Simulation summary

Calculations on orthorhombic YWN3 in Cmcm with r2SCAN yield a K/μ of 2.02, a longitudinal speed of sound of 5.81 km s⁻¹, a transverse acoustic velocity of 3.17 km s⁻¹, a v_m of 3.54 km s⁻¹, a T_D of 441 K and a minimum lattice contribution to the thermal conductivity of 1.2 W/m·K.
With r2SCAN+rVV10, we obtain for orthorhombic AgBi2SnSe5 in Cmc2_1 (remark: metallic, and in good metals electrons carry most of the heat) a K/μ of 3.61, a longitudinal speed of sound of 2.69 km s⁻¹, a transverse acoustic velocity of 1.21 km s⁻¹, a v_m of 1.36 km s⁻¹, a T_D of 135 K and a minimum lattice contribution to the thermal conductivity of 0.32 W/m·K.
Calculations on monoclinic Sr8ZnIn2 in C2/m with r2SCAN (remark: metallic, and in good metals electrons carry most of the heat) yield a K/μ of 1.55, a longitudinal speed of sound of 3.05 km s⁻¹, a transverse acoustic velocity of 1.80 km s⁻¹, a v_m of 1.99 km s⁻¹, a T_D of 172 K and a minimum lattice contribution to the thermal conductivity of 0.31 W/m·K.
Calculations on hexagonal Sc6NiP2 in P-62m with r2SCAN (remark: metallic, and in good metals electrons carry most of the heat) yield a K/μ of 1.67, a longitudinal speed of sound of 6.58 km s⁻¹, a transverse acoustic velocity of 3.79 km s⁻¹, a v_m of 4.21 km s⁻¹, a T_D of 471 K and a minimum lattice contribution to the thermal conductivity of 1.1 W/m·K.
With r2SCAN+rVV10, we obtain for C6H4BaN2O5 in P-1 a K/μ of 2.82, a longitudinal speed of sound of 3.92 km s⁻¹, a transverse acoustic velocity of 1.92 km s⁻¹, a v_m of 2.16 km s⁻¹, a T_D of 286 K and a minimum lattice contribution to the thermal conductivity of 0.86 W/m·K.
Calculations on tetragonal CaIr2SiAs in P4/nmm with r2SCAN (remark: metallic, and in good metals electrons carry most of the heat) yield a K/μ of 3.26, a longitudinal speed of sound of 4.72 km s⁻¹, a transverse acoustic velocity of 2.20 km s⁻¹, a v_m of 2.48 km s⁻¹, a T_D of 285 K and a minimum lattice contribution to the thermal conductivity of 0.76 W/m·K.
With r2SCAN+U, we obtain for NiVF6 in P-1 a K/μ of 0.89, a longitudinal speed of sound of 4.50 km s⁻¹, a transverse acoustic velocity of 3.02 km s⁻¹, a v_m of 3.30 km s⁻¹, a T_D of 429 K and a minimum lattice contribution to the thermal conductivity of 1.1 W/m·K.
With r2SCAN, we obtain for tetragonal LaAsO4 in I4_1/amd a K/μ of 3.17, a longitudinal speed of sound of 5.70 km s⁻¹, a transverse acoustic velocity of 2.69 km s⁻¹, a v_m of 3.02 km s⁻¹, a T_D of 365 K and a minimum lattice contribution to the thermal conductivity of 1.0 W/m·K.
With r2SCAN, we obtain for orthorhombic BaAg4Ge2 in Cmmm (remark: metallic, and in good metals electrons carry most of the heat) a K/μ of 2.37, a longitudinal speed of sound of 3.66 km s⁻¹, a transverse acoustic velocity of 1.90 km s⁻¹, a v_m of 2.13 km s⁻¹, a T_D of 228 K and a minimum lattice contribution to the thermal conductivity of 0.54 W/m·K.
With r2SCAN, we obtain for M-NdTaO4 a K/μ of 2.19, a longitudinal speed of sound of 5.43 km s⁻¹, a transverse acoustic velocity of 2.89 km s⁻¹, a v_m of 3.23 km s⁻¹, a T_D of 406 K and a minimum lattice contribution to the thermal conductivity of 1.1 W/m·K.
With r2SCAN+U, we obtain for MgZn2Ti3O8 in C2/m a K/μ of 2.36, a longitudinal speed of sound of 7.62 km s⁻¹, a transverse acoustic velocity of 3.96 km s⁻¹, a v_m of 4.44 km s⁻¹, a T_D of 596 K and a minimum lattice contribution to the thermal conductivity of 1.8 W/m·K.
With r2SCAN+U, we obtain for triclinic Bi2MnF12 in P1 a K/μ of 1.51, a longitudinal speed of sound of 3.14 km s⁻¹, a transverse acoustic velocity of 1.86 km s⁻¹, a v_m of 2.06 km s⁻¹, a T_D of 258 K and a minimum lattice contribution to the thermal conductivity of 0.68 W/m·K.
With r2SCAN, we obtain for monoclinic K4GeO3(NH2)2 in P2_1/c a K/μ of 2.17, a longitudinal speed of sound of 4.14 km s⁻¹, a transverse acoustic velocity of 2.21 km s⁻¹, a v_m of 2.47 km s⁻¹, a T_D of 301 K and a minimum lattice contribution to the thermal conductivity of 0.80 W/m·K.
Calculations on cubic BaNi4Sn12 in Im-3 with r2SCAN (remark: metallic, and in good metals electrons carry most of the heat) yield a K/μ of 2.83, a longitudinal speed of sound of 3.78 km s⁻¹, a transverse acoustic velocity of 1.85 km s⁻¹, a v_m of 2.08 km s⁻¹, a T_D of 217 K and a minimum lattice contribution to the thermal conductivity of 0.51 W/m·K.
Calculations on tetragonal Sc5CBi2Sb in P4/mmm with r2SCAN (remark: metallic, and in good metals electrons carry most of the heat) yield a K/μ of 1.76, a longitudinal speed of sound of 4.60 km s⁻¹, a transverse acoustic velocity of 2.62 km s⁻¹, a v_m of 2.91 km s⁻¹, a T_D of 306 K and a minimum lattice contribution to the thermal conductivity of 0.68 W/m·K.
Calculations on Na3FeF6 in P21/c with r2SCAN+U yield a K/μ of 1.93, a longitudinal speed of sound of 5.27 km s⁻¹, a transverse acoustic velocity of 2.92 km s⁻¹, a v_m of 3.25 km s⁻¹, a T_D of 419 K and a minimum lattice contribution to the thermal conductivity of 1.2 W/m·K.
Calculations on rhombohedral LaPd4CuGa2 in R-3m with r2SCAN (remark: metallic, and in good metals electrons carry most of the heat) yield a K/μ of 4.67, a longitudinal speed of sound of 4.02 km s⁻¹, a transverse acoustic velocity of 1.64 km s⁻¹, a v_m of 1.86 km s⁻¹, a T_D of 214 K and a minimum lattice contribution to the thermal conductivity of 0.61 W/m·K.
With r2SCAN, we obtain for tetragonal Y2RuIr3Ga4 in P-4m2 (remark: metallic, and in good metals electrons carry most of the heat) a K/μ of 6.05, a longitudinal speed of sound of 4.12 km s⁻¹, a transverse acoustic velocity of 1.52 km s⁻¹, a v_m of 1.72 km s⁻¹, a T_D of 196 K and a minimum lattice contribution to the thermal conductivity of 0.58 W/m·K.
With r2SCAN, we obtain for monoclinic Nd2Ti4O11 in C2/c a K/μ of 2.22, a longitudinal speed of sound of 6.84 km s⁻¹, a transverse acoustic velocity of 3.63 km s⁻¹, a v_m of 4.06 km s⁻¹, a T_D of 524 K and a minimum lattice contribution to the thermal conductivity of 1.5 W/m·K.
Calculations on tetragonal Pt4AgAu4 in I4/mmm with r2SCAN (remark: metallic, and in good metals electrons carry most of the heat) yield a K/μ of 4.98, a longitudinal speed of sound of 3.59 km s⁻¹, a transverse acoustic velocity of 1.43 km s⁻¹, a v_m of 1.62 km s⁻¹, a T_D of 189 K and a minimum lattice contribution to the thermal conductivity of 0.56 W/m·K.
Calculations on orthorhombic CaMg2Ni in Cmcm with r2SCAN (remark: metallic, and in good metals electrons carry most of the heat) yield a K/μ of 2.14, a longitudinal speed of sound of 5.04 km s⁻¹, a transverse acoustic velocity of 2.71 km s⁻¹, a v_m of 3.02 km s⁻¹, a T_D of 322 K and a minimum lattice contribution to the thermal conductivity of 0.75 W/m·K.
Calculations on monoclinic Y3PtGe3 in C2/m with r2SCAN (remark: metallic, and in good metals electrons carry most of the heat) yield a K/μ of 1.66, a longitudinal speed of sound of 4.82 km s⁻¹, a transverse acoustic velocity of 2.79 km s⁻¹, a v_m of 3.09 km s⁻¹, a T_D of 332 K and a minimum lattice contribution to the thermal conductivity of 0.75 W/m·K.
With r2SCAN, we obtain for monoclinic SrMoO3(HAsO4)·H2O in C2/c a K/μ of 3.65, a longitudinal speed of sound of 3.93 km s⁻¹, a transverse acoustic velocity of 1.76 km s⁻¹, a v_m of 1.99 km s⁻¹, a T_D of 257 K and a minimum lattice contribution to the thermal conductivity of 0.78 W/m·K.
With r2SCAN+rVV10, we obtain for monoclinic Zr4GeTe4 in C2/m (remark: metallic, and in good metals electrons carry most of the heat) a K/μ of 1.45, a longitudinal speed of sound of 4.05 km s⁻¹, a transverse acoustic velocity of 2.42 km s⁻¹, a v_m of 2.68 km s⁻¹, a T_D of 269 K and a minimum lattice contribution to the thermal conductivity of 0.56 W/m·K.
With r2SCAN+U, we obtain for triclinic Ca2MnSbO6 in P-1 a K/μ of 1.88, a longitudinal speed of sound of 7.27 km s⁻¹, a transverse acoustic velocity of 4.06 km s⁻¹, a v_m of 4.52 km s⁻¹, a T_D of 592 K and a minimum lattice contribution to the thermal conductivity of 1.7 W/m·K.
With r2SCAN, we obtain for orthorhombic Er2Ru3Ge5 in Ibam (remark: metallic, and in good metals electrons carry most of the heat) a K/μ of 2.00, a longitudinal speed of sound of 5.13 km s⁻¹, a transverse acoustic velocity of 2.81 km s⁻¹, a v_m of 3.14 km s⁻¹, a T_D of 361 K and a minimum lattice contribution to the thermal conductivity of 0.90 W/m·K.
Calculations on triclinic Ti7W6O30 in P1 with r2SCAN+U (remark: metallic, and in good metals electrons carry most of the heat) yield a K/μ of 1.46, a longitudinal speed of sound of 5.43 km s⁻¹, a transverse acoustic velocity of 3.25 km s⁻¹, a v_m of 3.59 km s⁻¹, a T_D of 464 K and a minimum lattice contribution to the thermal conductivity of 1.2 W/m·K.
With r2SCAN, we obtain for tetragonal LaAu5Ga2Sn in P4/mmm (remark: metallic, and in good metals electrons carry most of the heat) a K/μ of 4.82, a longitudinal speed of sound of 3.16 km s⁻¹, a transverse acoustic velocity of 1.27 km s⁻¹, a v_m of 1.44 km s⁻¹, a T_D of 158 K and a minimum lattice contribution to the thermal conductivity of 0.43 W/m·K.
With r2SCAN, we obtain for monoclinic La2RhSi in P2_1/m (remark: metallic, and in good metals electrons carry most of the heat) a K/μ of 3.53, a longitudinal speed of sound of 3.77 km s⁻¹, a transverse acoustic velocity of 1.71 km s⁻¹, a v_m of 1.93 km s⁻¹, a T_D of 196 K and a minimum lattice contribution to the thermal conductivity of 0.47 W/m·K.
Calculations on orthorhombic Cu2O(SO4) in Pnnm with r2SCAN yield a K/μ of 2.44, a longitudinal speed of sound of 4.91 km s⁻¹, a transverse acoustic velocity of 2.53 km s⁻¹, a v_m of 2.83 km s⁻¹, a T_D of 360 K and a minimum lattice contribution to the thermal conductivity of 1.0 W/m·K.
With r2SCAN, we obtain for monoclinic La4Mg7Ge6 in C2/m (remark: metallic, and in good metals electrons carry most of the heat) a K/μ of 1.35, a longitudinal speed of sound of 5.05 km s⁻¹, a transverse acoustic velocity of 3.08 km s⁻¹, a v_m of 3.40 km s⁻¹, a T_D of 352 K and a minimum lattice contribution to the thermal conductivity of 0.75 W/m·K.
With r2SCAN+U, we obtain for hexagonal TlNiF3 in P6_3/mmc a K/μ of 2.39, a longitudinal speed of sound of 3.94 km s⁻¹, a transverse acoustic velocity of 2.04 km s⁻¹, a v_m of 2.28 km s⁻¹, a T_D of 281 K and a minimum lattice contribution to the thermal conductivity of 0.76 W/m·K.